According to r2SCAN+D3(BJ), GaAl5N5Sb in R3, No. 146 has a calculated direct band gap of 1.440 eV.